{"formula": "Ba2Ag8ZnHg", "sg": "P-6m2", "xc": "r2SCAN", "heat of formation [eV per atom]": -0.2}
{"formula": "LaYSeS", "sg": "R3m", "xc": "vdW-DF3-opt2", "heat of formation [eV per atom]": -2.1}
{"formula": "Sb3AsO2S4", "sg": "Cm", "xc": "r2SCAN+D3(BJ)", "heat of formation [eV per atom]": -0.6}
{"formula": "ZrNi4In", "sg": "F-43m", "xc": "MACE-MPA-0 (machine-learned potential)", "heat of formation [eV per atom]": -0.4}
{"formula": "BaLa2Cd", "sg": "P4mm", "xc": "HSE06", "heat of formation [eV per atom]": -0.1}
{"formula": "In4Al3Sb6As", "sg": "R3m", "xc": "HSE06", "heat of formation [eV per atom]": -0.2}
{"formula": "MoNi3", "sg": "R-3m", "xc": "PBEsol", "heat of formation [eV per atom]": 0.1}
{"formula": "Cs2CaS2", "sg": "Ibam", "xc": "PBEsol", "heat of formation [eV per atom]": -1.5}
{"formula": "Cd4S2SeTe", "sg": "I-42m", "xc": "r2SCAN+rVV10", "heat of formation [eV per atom]": -0.7}
{"formula": "CsNa2Au3Bi2", "sg": "R-3m", "xc": "HSE06", "heat of formation [eV per atom]": -0.4}
{"formula": "WZrS2Se2", "sg": "P3m1", "xc": "HSE06+D3(BJ)", "heat of formation [eV per atom]": -1.1}
{"formula": "In4N3As", "sg": "Pmm2", "xc": "rMS-RPBEl", "remark": "doubtful: it includes the strain energy of another functional's geometry", "heat of formation [eV per atom]": 0.3}
{"formula": "Ag2CuSbS4", "sg": "I-4", "xc": "PET-OMAD-S (machine-learned potential)", "heat of formation [eV per atom]": -0.2}
{"formula": "Ta2W3Ge", "sg": "R-3m", "xc": "HSE06", "heat of formation [eV per atom]": -0.1}
{"formula": "nickel disilicide (NiSi2)", "sg": "Pnnm", "expt.": "NiSi2 (Fm-3m): formation enthalpy -94.2 kJ/mol (298 K)", "xc": "PBEsol", "heat of formation [eV per atom]": -0.3}
{"formula": "Y2Ga2AlAs5", "sg": "R3m", "xc": "PET-MAD-S 1.6 (machine-learned potential)", "heat of formation [eV per atom]": -0.7}
{"formula": "YZn2Ga", "sg": "Amm2", "xc": "HSE06", "remark": "doubtful: it includes the strain energy of another functional's geometry", "heat of formation [eV per atom]": -0.5}
{"formula": "ZrNb2C", "sg": "Cmmm", "xc": "r2SCAN", "heat of formation [eV per atom]": -0.5}
{"formula": "Mg2SiGeSb4", "sg": "I-4", "xc": "AM05", "heat of formation [eV per atom]": 0.0}
{"formula": "WNi3In2", "sg": "P4/mmm", "xc": "LDA", "heat of formation [eV per atom]": 0.0}
{"formula": "TaNb3C2N2", "sg": "P3m1", "xc": "PBEsol", "heat of formation [eV per atom]": -0.8}
{"formula": "Sb4S2TeSe3", "sg": "Pm", "xc": "LDA", "remark": "doubtful: it includes the strain energy of another functional's geometry", "heat of formation [eV per atom]": -0.2}
{"formula": "CdY2ScN", "sg": "P4/mmm", "xc": "optB88-vdW", "remark": "doubtful: it includes the strain energy of another functional's geometry", "heat of formation [eV per atom]": -1.0}
{"formula": "Sr2AuSb", "sg": "P4/mmm", "xc": "vdW-DF3-opt2", "heat of formation [eV per atom]": -0.9}
{"formula": "Sr2PtAuN", "sg": "P4/mmm", "xc": "PBEsol", "heat of formation [eV per atom]": -0.7}
{"formula": "SnGe6C", "sg": "Cm", "xc": "r2SCAN", "heat of formation [eV per atom]": 0.3}
{"formula": "KSbTe2", "sg": "R3m", "xc": "PBEsol+D3(BJ)", "remark": "doubtful: it includes the strain energy of another functional's geometry", "heat of formation [eV per atom]": -0.5}
{"formula": "In5GaAs2P2Sb2", "sg": "C2", "xc": "N12", "heat of formation [eV per atom]": -0.1}
{"formula": "Be2ZnCdS4", "sg": "Pm", "xc": "r2SCAN", "heat of formation [eV per atom]": -1.0}
{"formula": "Y3ZnAl3Si2", "sg": "P-62m", "xc": "PBEsol", "heat of formation [eV per atom]": -0.7}
{"formula": "cubic germanium selenide", "expt.": "GeSe (Pnma): formation enthalpy -50.3 kJ/mol (298.15 K, fluorine combustion calorimetry)", "xc": "SG4", "heat of formation [eV per atom]": -0.3}
{"formula": "Sc2Ni2Sn", "sg": "Immm", "xc": "PBEsol", "heat of formation [eV per atom]": -0.6}